Computed values

Calculations on the removal of one surface atom as HfF4(g) on rearranged bare monoclinic HfO2(001) after replacement of 8.5 O/nm² with 2 F each (1.05 nm² cell) with HSE06//r2SCAN+rVV10 (remark: not checked against measurements; a rebuilt layer, which a real surface needn't reach; an upper bound) yield a removal energy (at the easiest site found, with any ligands taken from the surface) of 2.20 eV.

With DD-PBE0 on HSE06 geometries, we obtain for Cu on Ga's site in wurtzite GaN (P63mc) (charge +1, spin 3/2, about C3v symmetry, nucleus: Ga with 4 N at 1.94 to 1.96 Å, 5.2 Å from the atom with the most spin) (remark: the isotropic part lacks core polarization) an isotropic ⁶⁹Ga hyperfine coupling a of -3.08 MHz and an axial ⁶⁹Ga hyperfine coupling b (A∥ = a + 2b) of -0.07 MHz.

With DFT (r2SCAN), we obtain for an O atom (bonded to 1 Ga and 3 Zn; 2.84 Å from the defect) at an O vacancy holding one H (charge -1; as H on metal; the missing O was bonded to 1 In and 2 Zn; nearest metals Zn at 1.6 Å, Zn at 1.9 Å, In at 2.0 Å, Zn at 3.0 Å and Zn at 3.1 Å) in amorphous InGaZnO_x (In/Ga/Zn molar ratio 1/1/2) (remark: such values missed their lab check; a learned potential made the glass; it may ionize in a larger cell; metals trap two of the electrons, and in HSE06 such forms are almost never as stable as charge +1; the sign means little, as η is near 1) a quadrupole coupling C_Q of ¹⁷O of 2.02 MHz and a field-gradient asymmetry η of 0.93.

Calculations on B1 MgO with 4 substitutional Be on the Mg sublattice per 16-formula-unit supercell (one quasi-random cell, (001) film clamped to the lattice of VN, space group P1, pseudocubic axes a ≤ b) with DFT-LDA (remark: the same calculation in r2SCAN+rVV10 missed its lab check; r2SCAN+rVV10 missed a lab check of how strain shifts anatase's soft mode) yield a soft-mode frequency along a of 529 cm-1, a soft-mode frequency along b of 170 cm-1, a soft-mode frequency along c of 263 cm-1, a soft-mode share of the ionic permittivity along a of 0.12, a soft-mode share of the ionic permittivity along b of 0.10 and a soft-mode share of the ionic permittivity along c of 0.08.

With r2SCAN ΔSCF on HSE06 geometries, we obtain for an Al atom (bonded to 3 O at 1.79 to 1.88 Å and 1 Al at 2.60 Å; 1.5 Å from the defect's centre; 4.3 Å into the amorphous Al2O3 from the interface) at an O vacancy (charge -2; 4.4 Å into the amorphous Al2O3 from the interface) in a stack of amorphous SiO2 capped with amorphous Al2O3 (remark: atoms' shifts narrowly missed their lab check; one small model of the interface; includes a wider rearrangement of the stack; the frozen core made Al's shifts 12% off in test molecules) a core-level Al 2p binding-energy shift (relative to the same atom without the defect) of -1.42 eV.

Calculations on Sn on Si's site in diamond cubic Si (Fd-3m) (neutral, 1e20 defects/cm³) with PBEsol (partly with r2SCAN force constants) + T-matrix and Boltzmann transport (remark: the same calculation in r2SCAN missed its lab check) yield a mean phonon-defect scattering rate (1 THz) of 0.47 ns⁻¹, a mean phonon-defect scattering rate (1.5 THz) of 4.3 ns⁻¹, a mean phonon-defect scattering rate (2 THz) of 54 ns⁻¹, a mean phonon-defect scattering rate (3 THz) of 76 ns⁻¹, a mean phonon-defect scattering rate (4 THz) of 59 ns⁻¹ and a mean phonon-defect scattering rate (6 THz) of 64 ns⁻¹.

With r2SCAN+rVV10//rev-vdW-DF2, we obtain for the balanced reaction MoBr4(g) + 2 HCHO(g) ⟶ Mo(s) + 4 HBr(g) + 2 CO(g) (remark: this method missed its lab check, putting depositions too far uphill) an electronic reaction energy of 2.15 eV, a reaction free energy with each gas at 1 bar (200 °C) of -0.03 eV, a reaction free energy with each gas at 1 bar (300 °C) of -0.41 eV and a reaction free energy with each gas at 1 bar (400 °C) of -0.78 eV.

With transition-state theory on optB88-vdW//r2SCAN+rVV10, we obtain for benzaldehyde adsorbed on a-SiO2 with an OH site density of 4.1 sites/nm² (1.45 nm² cell) (remark: not checked against measurements; one patch of a glass that a learned potential made; the slab has a lower form) a Arrhenius activation energy of molecular desorption (250 °C) of 1.41 eV, a log10 of the rate constant of molecular desorption in s⁻¹ (150 °C) of 1.6, a log10 of the rate constant of molecular desorption in s⁻¹ (250 °C) of 4.9, a log10 of the rate constant of molecular desorption in s⁻¹ (350 °C) of 7.1 and a log10 of the rate constant of molecular desorption in s⁻¹ (450 °C) of 8.6.

With binary-encounter-Bethe (BEB) theory on Hartree-Fock orbitals with an ωB97M-V threshold, we obtain for gaseous GeH3Br (name: bromogermane) (remark: not checked against measurements) an electron-impact ionization rate coefficient (Maxwellian electrons, kT = 2 eV) of 2.7e-16 m³/s, an electron-impact ionization rate coefficient (Maxwellian electrons, kT = 3 eV) of 2.3e-15 m³/s, an electron-impact ionization rate coefficient (Maxwellian electrons, kT = 5 eV) of 1.5e-14 m³/s and an electron-impact ionization rate coefficient (Maxwellian electrons, kT = 10 eV) of 7.1e-14 m³/s.

Calculations on an isolated neutral Al–As atom pair (lowest electronic state found, relative to the separate atoms) with scalar-relativistic Hartree-Fock (remark: not checked against measurements) yield an interaction energy (0.2 Å apart) of 8202.1 eV, an interaction energy (0.25 Å apart) of 5146.1 eV, an interaction energy (0.3 Å apart) of 3368.2 eV, an interaction energy (0.35 Å apart) of 2277.4 eV, an interaction energy (0.4 Å apart) of 1595.4 eV and an interaction energy (0.45 Å apart) of 1158.3 eV.

Calculations on a vacuum-separated ZrO2 (112) slab containing 8 cation planes and constructed from the tetragonal structure (space group P42/nmc) (indexed on a 3.6 × 3.6 × 5.2 Å cell, at +1.5% biaxial strain, bare) with r2SCAN+rVV10 (remark: not checked against measurements; it may have no barrier to the lower form; only metastable) yield a surface stress along the cell's 5.16 Å edge (positive if tensile) of -4.98 N/m, a surface stress perpendicular to the cell's 5.16 Å edge (positive if tensile) of 3.09 N/m and a magnitude of the shear surface stress along the cell's 5.16 Å edge of 0.02 N/m.

With rev-vdW-DF2, we obtain for CH3N(CH2)CH2CHN(CH2)CH3 on the mixed cobalt/silicon-terminated CoSi (100) surface (remark: this method missed its lab check) a formation energy (against CH4(g), NH3(g) and H2(g)) of 5.20 eV.

Measurements on Ge (Fd-3m) find a defect level above the valence band of 24.81 meV (for Be, acceptor, ionization energy), a defect level above the valence band of 0.023 eV (for Be, acceptor), a defect level above the valence band of 0.06 eV (for Be, double acceptor, (2-/-), substitutional) and a defect level above the valence band of 24.81 meV (for Be, double acceptor, first level, optical ionisation). Calculations on Be at a substitutional site in germanium-I with HSE06 + a hydrogenic model with r2SCAN's band mass (remark: an unsure finite-size correction; spin-orbit coupling matters here, and is left out; this method missed its lab check) yield a transition level above valence band (0/-1) of 0.01 eV, a transition level below conduction band (0/-1) of 0.75 eV, a transition level above valence band (-1/-2) of 0.05 eV and a transition level below conduction band (-1/-2) of 0.71 eV.

With PBEsol ΔSCF on r2SCAN+rVV10 geometries, we obtain for a Ru atom (bonded to 6 C, and to N of the surface) of intact adsorbed (benzene)(1,3-cyclohexadiene)ruthenium on bare TiN (100) substrate (coverage 0.86 per nm²) (remark: its lab check passed, but had no case like this; partly dissociated, with a bond stretched by over 18%; its calibration, in a metal, may not carry over; less sure for a transition metal in a compound) a core-level Ru 3d5/2 binding energy (from the Fermi level, calibrated to one measured line) of 279.94 eV.

With hybrid DFT (HSE06), we obtain for regular O atom near the a-Al2O3/a-In3GaZn2O8 interface (1.1 Å into the amorphous In3GaZn2O8 from interface 1, total charge +1, reaction: O-H → H on another O, sought towards the channel's middle) (remark: one path at one site in one model; may include a change elsewhere in the stack; not checked against measurements) a forward barrier of 1.87 eV, a reverse barrier of 0.52 eV and a reaction energy (final less initial state) of 1.34 eV.

Calculations on electron-impact dissociative attachment of NbO2Br gas forming NbO2 and Br⁻ with CCSD(T)//ωB97X-D3(BJ) (remark: not checked against measurements; some of this molecule's thresholds have a large triples correction) yield a thermochemical threshold energy at 0 K of 0.78 eV.

With HSE06-D3(BJ)//r2SCAN+rVV10, we obtain for the reaction O-H* + Ru(EtCp)2 → O-Ru(EtCp)* + EtCpH (Ru(EtCp)2 = bis(ethylcyclopentadienyl)ruthenium) at a full inhibitor layer of 3-hexyne (bound by hexyne + H* → C6H11*; 2.7 per nm²) on a-TiO2 with an OH site density of 4.1 sites/nm² (1.46 nm² cell) (remark: not checked against measurements; one patch of a glass that a learned potential made) a reaction energy (from the separated reactants to the adsorbed products) of 2.54 eV.

Calculations on gaseous NbBr with ωB97M(2)//PBE0-D3(BJ) yield an energy of the broken-symmetry triplet relative to the quintet of 62.9 kJ/mol.

With PBE0-D3(BJ)//ωB97X-D3(BJ), we obtain for the gas-phase dissociation MeOCH2CH2OMe → CH3OCH2CH2O + CH3 (parent molecule: 1,2-dimethoxyethane) (remark: not checked against measurements) a bond dissociation energy at 0 K of 3.32 eV.

Calculations on gaseous ZnCl2(thf) (name: dichloro(tetrahydrofuran)zinc) with ωB97X-D3(BJ) yield a Hirshfeld charge on the Zn atom of 0.48 e, a Hirshfeld charge on each Cl atom of -0.34 e and a Hirshfeld charge on the tetrahydrofuran ligand of 0.19 e.

Calculations on an O atom (of a hydroxyl; neighbours Zn at 1.96 Å (which has 4 O), Zn at 2.14 Å (5 O), Ga at 2.30 Å (6 O); H at 0.983 Å; 0.98 Å from the defect) at interstitial H (charge +1; as a hydroxyl; nearest metals Ga at 2.5 Å, Zn at 2.5 Å, Zn at 2.7 Å, Ga at 2.8 Å and Ga at 3.0 Å) in amorphous InGaZnO4 (1 eV broadening, energy scale calibrated to ZnO's measured peak) with r2SCAN with half a core hole (remark: such values missed their lab check; a learned potential made the glass; includes a lasting rearrangement of the glass) yield an onset of the O K-edge absorption (where the cross-section reaches 0.25 Mb) of 533.73 eV, a centroid of the O K-edge absorption (over 528 to 548 eV) of 540.20 eV, a peak energy of the O K-edge absorption (1st of 3 peaks) of 536.2 eV, a peak energy of the O K-edge absorption (2nd of 3 peaks) of 540.2 eV and a peak energy of the O K-edge absorption (3rd of 3 peaks) of 544.8 eV.

Calculations on Hf0.5Zr0.5O2:Gd,Ga (P21/c monoclinic), Gd on 6.25% and Ga on 6.25% of cation sites, compensating vacancies on 3.12% of O sites (stress-free, one quasi-random Hf14Zr14Gd2Ga2O62 cell) with r2SCAN+rVV10 yield a mean static permittivity (at fixed strain) of 19.5, a lowest principal static permittivity (at fixed strain) of 16.3, a middle principal static permittivity (at fixed strain) of 20.8 and a highest principal static permittivity (at fixed strain) of 21.5.

Calculations on Cu3Au-type Rh3Hf (r2SCAN structure) with r2SCAN with spin–orbit coupling yield a mean Fermi velocity of 5.59 ×10⁵ m/s.

With harmonic transition-state theory on RPBE//rev-vdW-DF2, we obtain for the reaction TiBr4* + AlH2* → AlH2Br* + TiBr3* on Al-terminated γ-TiAl(110) a log10 of the forward rate constant in s⁻¹ (200 °C, per site at unit coverages) of 9.4, a log10 of the forward rate constant in s⁻¹ (300 °C, per site at unit coverages) of 10.0 and a log10 of the forward rate constant in s⁻¹ (400 °C, per site at unit coverages) of 10.4.